Computed values

According to HSEsol, Cs2SbBrCl5 in I41/amd has an enthalpy of formation of -1.45 eV per atom.